Crystal & Space group & Method & Result \\
\hline
ZrTiCo & P21/m & r²SCAN & Zr 4d PDOS per atom integrated over occupied states 3.1; occupied Zr 4d band center relative to the Fermi level -1.86 eV; Ti 3d PDOS per atom integrated over occupied states 3.0; occupied Ti 3d band center relative to the Fermi level -1.71 eV; Co 3d PDOS per atom integrated over occupied states 7.9; occupied Co 3d band center relative to the Fermi level -2.24 eV \\
intermetallic Sc3Cu3Zn8 & Immm & r²SCAN & Sc 3d PDOS per atom integrated over occupied states 2.2; occupied Sc 3d band center relative to the Fermi level -1.75 eV; Cu 3d PDOS per atom integrated over occupied states 9.8; occupied Cu 3d band center relative to the Fermi level -3.21 eV; Zn 3d PDOS per atom integrated over occupied states 10; occupied Zn 3d band center relative to the Fermi level -7.54 eV \\
rubidium silver tantalum sulfide (RbAg2TaS4) & Ama2 & r2SCAN+rVV10 & Rb 4p PDOS per atom integrated over occupied states 6.0; barycentre of the filled part of the Rb 4p band referenced to the valence band edge Ev -10.77 eV; Ag 4d PDOS per atom integrated over occupied states 9.7; barycentre of the filled part of the Ag 4d band referenced to the valence band edge Ev -3.61 eV; Ta 5d PDOS per atom integrated over occupied states 3.8; S 3p PDOS per atom integrated over occupied states 4.7 \\
scandium hafnium palladium germanide (Sc2HfPd3Ge3) & Amm2 & r²SCAN & Sc 3d PDOS per atom integrated over occupied states 1.8; occupied Sc 3d band center relative to the Fermi level -2.18 eV; Hf 5d PDOS per atom integrated over occupied states 3.0; occupied Hf 5d band center relative to the Fermi level -2.48 eV; Pd 4d PDOS per atom integrated over occupied states 9.2; occupied Pd 4d band center relative to the Fermi level -3.58 eV \\
C10H12BrNO4 & P-1 & r2SCAN+rVV10 & N 2p PDOS per atom integrated over occupied states 2.0; barycentre of the filled part of the N 2p band referenced to the valence band edge Ev -7.24 eV; Br 4p PDOS per atom integrated over occupied states 5.1; barycentre of the filled part of the Br 4p band referenced to the valence band edge Ev -1.24 eV \\
Li2(BH4)(NH2) & R-3 & r²SCAN & B 2p PDOS per atom integrated over occupied states 2.9; barycentre of the filled part of the B 2p band referenced to the valence band edge Ev -2.50 eV; N 2p PDOS per atom integrated over occupied states 4.6; barycentre of the filled part of the N 2p band referenced to the valence band edge Ev -2.15 eV; H 1s PDOS per atom integrated over occupied states 0.8; barycentre of the filled part of the H 1s band referenced to the valence band edge Ev -3.87 eV \\
Rb10Au4O3 & I4/mmm & r²SCAN & Rb 4p PDOS per atom integrated over occupied states 6.0; barycentre of the filled part of the Rb 4p band referenced to the valence band edge Ev -11.71 eV; Au 5d PDOS per atom integrated over occupied states 10; barycentre of the filled part of the Au 5d band referenced to the valence band edge Ev -3.54 eV; O 2p PDOS per atom integrated over occupied states 5.4; barycentre of the filled part of the O 2p band referenced to the valence band edge Ev -0.53 eV \\
Zr2ON2 & P1 & r²SCAN & Zr 4d PDOS per atom integrated over occupied states 1.9; barycentre of the filled part of the Zr 4d band referenced to the valence band edge Ev -3.25 eV; O 2p PDOS per atom integrated over occupied states 5.0; barycentre of the filled part of the O 2p band referenced to the valence band edge Ev -3.97 eV; N 2p PDOS per atom integrated over occupied states 4.2; barycentre of the filled part of the N 2p band referenced to the valence band edge Ev -2.17 eV \\
cesium rubidium potassium fluoride (Cs3RbK2F6) & C2/m & r²SCAN & F 2p PDOS per atom integrated over occupied states 5.8; barycentre of the filled part of the F 2p band referenced to the valence band edge Ev -0.37 eV \\
NiCo2Ti3(PO4)6 & R3 & r2SCAN+U & P 3p PDOS per atom integrated over occupied states 1.0; barycentre of the filled part of the P 3p band referenced to the valence band edge Ev -5.64 eV; O 2p PDOS per atom integrated over occupied states 5.0; barycentre of the filled part of the O 2p band referenced to the valence band edge Ev -3.43 eV \\
mercury plutonium bromide (HgPuBr6) & C2/m & r2SCAN+rVV10 & Hg 5d PDOS per atom integrated over occupied states 10; barycentre of the filled part of the Hg 5d band referenced to the valence band edge Ev -5.86 eV; Pu 6d PDOS per atom integrated over occupied states 2.2; Pu 5f PDOS per atom integrated over occupied states 5.0; barycentre of the filled part of the Pu 5f band referenced to the valence band edge Ev -1.29 eV; Br 4p PDOS per atom integrated over occupied states 5.3 \\
intermetallic VNi6Sn & P4/mmm & r²SCAN & V 3d PDOS per atom integrated over occupied states 3.9; occupied V 3d band center relative to the Fermi level -3.00 eV; Ni 3d PDOS per atom integrated over occupied states 8.9; occupied Ni 3d band center relative to the Fermi level -2.32 eV; Sn 5s PDOS per atom integrated over occupied states 1.4; occupied Sn 5s band center relative to the Fermi level -8.92 eV \\
intermetallic Ba7Pd4Pt & Cm & r²SCAN & Ba 5p PDOS per atom integrated over occupied states 6.0; occupied Ba 5p band center relative to the Fermi level -14.03 eV; Pd 4d PDOS per atom integrated over occupied states 9.7; occupied Pd 4d band center relative to the Fermi level -2.62 eV; Pt 5d PDOS per atom integrated over occupied states 9.5; occupied Pt 5d band center relative to the Fermi level -2.86 eV \\
YOCl & R-3m & r2SCAN+rVV10 & Y 4d PDOS per atom integrated over occupied states 1.2; barycentre of the filled part of the Y 4d band referenced to the valence band edge Ev -2.15 eV; O 2p PDOS per atom integrated over occupied states 4.9; barycentre of the filled part of the O 2p band referenced to the valence band edge Ev -1.64 eV; Cl 3p PDOS per atom integrated over occupied states 5.4; barycentre of the filled part of the Cl 3p band referenced to the valence band edge Ev -1.47 eV \\
beryllium tin antimonide (BeSnSb2) & I-42d & r2SCAN+rVV10 & Sn 5s PDOS per atom integrated over occupied states 1.4; barycentre of the filled part of the Sn 5s band referenced to the valence band edge Ev -7.96 eV; Sn 5p PDOS per atom integrated over occupied states 2.5; Sb 5s PDOS per atom integrated over occupied states 1.4; barycentre of the filled part of the Sb 5s band referenced to the valence band edge Ev -9.73 eV; Sb 5p PDOS per atom integrated over occupied states 3.3 \\
SnGe2F6 & C2/c & r2SCAN+rVV10 & Sn 5s PDOS per atom integrated over occupied states 1.8; barycentre of the filled part of the Sn 5s band referenced to the valence band edge Ev -3.46 eV; Sn 5p PDOS per atom integrated over occupied states 0.8; barycentre of the filled part of the Sn 5p band referenced to the valence band edge Ev -4.12 eV; Ge 4s PDOS per atom integrated over occupied states 1.6; barycentre of the filled part of the Ge 4s band referenced to the valence band edge Ev -3.97 eV \\
KYGeS3 & P21/m & r2SCAN+rVV10 & K 3p PDOS per atom integrated over occupied states 6.0; barycentre of the filled part of the K 3p band referenced to the valence band edge Ev -13.80 eV; Y 4d PDOS per atom integrated over occupied states 1.8; Ge 4s PDOS per atom integrated over occupied states 1.6; barycentre of the filled part of the Ge 4s band referenced to the valence band edge Ev -7.25 eV; Ge 4p PDOS per atom integrated over occupied states 2.1 \\
Ti5PdZn2 & I4/mmm & r²SCAN & Ti 3d PDOS per atom integrated over occupied states 3.0; occupied Ti 3d band center relative to the Fermi level -1.39 eV; Pd 4d PDOS per atom integrated over occupied states 9.1; occupied Pd 4d band center relative to the Fermi level -3.74 eV; Zn 3d PDOS per atom integrated over occupied states 9.9; occupied Zn 3d band center relative to the Fermi level -7.26 eV \\
C26H31N3O6 & P1 & r2SCAN+rVV10 & N 2p PDOS per atom integrated over occupied states 3.5; barycentre of the filled part of the N 2p band referenced to the valence band edge Ev -5.53 eV \\
yttrium platinum arsenide (Y5Pt2As) & I4/mcm & r²SCAN & Y 4d PDOS per atom integrated over occupied states 2.0; occupied Y 4d band center relative to the Fermi level -2.18 eV; Pt 5d PDOS per atom integrated over occupied states 8.9; occupied Pt 5d band center relative to the Fermi level -3.77 eV; As 4s PDOS per atom integrated over occupied states 1.6; occupied As 4s band center relative to the Fermi level -11.10 eV \\
C14H14Cl2CoN4 & P21 & r2SCAN+rVV10 & H 1s PDOS per atom integrated over occupied states 0.7; barycentre of the filled part of the H 1s band referenced to the valence band edge Ev -6.46 eV; Cl 3p PDOS per atom integrated over occupied states 5.6; barycentre of the filled part of the Cl 3p band referenced to the valence band edge Ev -2.23 eV \\
LaTiSbO6 & P-31c & r²SCAN & Sb 5s PDOS per atom integrated over occupied states 0.7; barycentre of the filled part of the Sb 5s band referenced to the valence band edge Ev -6.98 eV; Sb 5p PDOS per atom integrated over occupied states 1.0; barycentre of the filled part of the Sb 5p band referenced to the valence band edge Ev -4.00 eV; O 2p PDOS per atom integrated over occupied states 4.9; barycentre of the filled part of the O 2p band referenced to the valence band edge Ev -1.70 eV \\
lithium plutonium selenide (Li3PuSe3) & R-3 & r²SCAN & Pu 6d PDOS per atom integrated over occupied states 2.1; Pu 5f PDOS per atom integrated over occupied states 5.3; barycentre of the filled part of the Pu 5f band referenced to the valence band edge Ev -0.56 eV; Se 4p PDOS per atom integrated over occupied states 4.9; barycentre of the filled part of the Se 4p band referenced to the valence band edge Ev -2.31 eV \\
lead aluminum oxide (PbAl2O4) & Ama2 & r²SCAN & Pb 6s PDOS per atom integrated over occupied states 1.8; barycentre of the filled part of the Pb 6s band referenced to the valence band edge Ev -4.90 eV; Pb 6p PDOS per atom integrated over occupied states 0.9; barycentre of the filled part of the Pb 6p band referenced to the valence band edge Ev -2.25 eV; Al 3p PDOS per atom integrated over occupied states 0.7; barycentre of the filled part of the Al 3p band referenced to the valence band edge Ev -3.31 eV \\